Simulation summary

crystal & space group & system & method & remark & result \\
\hline
ordered KRbSe0.5Te0.5 & R3m, rhombohedral & - & r2SCAN & - & relative permittivity εr (electronic contribution, averaged over directions) 3.168; polarization-averaged long-wavelength refractive index 1.780; ne − no 0.000 \\
Ag2O6PV & C2/m, monoclinic & -1% isotropic strain within the (010) plane & r2SCAN & - & relative permittivity εr (electronic contribution, averaged over directions) 4.685; polarization-averaged long-wavelength refractive index 2.165 \\
AuBa2P & R-3m, rhombohedral & - & PBEsol & doubtful & relative permittivity εr (electronic contribution, averaged over directions) 12.07; polarization-averaged long-wavelength refractive index 3.475 \\
KInS3 & Cmc21 & - & r2SCAN & doubtful & relative permittivity εr (electronic contribution, averaged over directions) 6.820; polarization-averaged long-wavelength refractive index 2.611 \\
AlIrLiTa & F-43m, cubic & +3% isotropic strain within the (001) plane & PBEsol & doubtful & relative permittivity εr (electronic contribution, averaged over directions) 21.54; polarization-averaged long-wavelength refractive index 4.641 \\
AlNbO4 (aluminium niobate) & I-4m2, tetragonal & input structure: Imm2 & AM05 & - & relative permittivity εr (electronic contribution, averaged over directions) 4.975; polarization-averaged long-wavelength refractive index 2.230; ne − no -0.022 \\
Sr2SiGeO6 & P21 & - & HLE16 & - & relative permittivity εr (electronic contribution, averaged over directions) 2.591; polarization-averaged long-wavelength refractive index 1.609 \\
Rb2Na4Ag2SO3 & Pm & - & r²SCAN+D3(BJ) & - & relative permittivity εr (electronic contribution, averaged over directions) 3.430; polarization-averaged long-wavelength refractive index 1.852 \\